DFT results

With revTPSS, we obtain for Zn3Cd5S4Se4 in Cm an electron band mass of 0.11 m_0.